According to r2SCANh, CaGa2O4 (Pna21) has a static dielectric constant ε_0 of 11. As measured, CaGa2O4 (phase not stated) has a static permittivity of 10.6 (ceramic, at microwave frequency, sintered at 1275 C).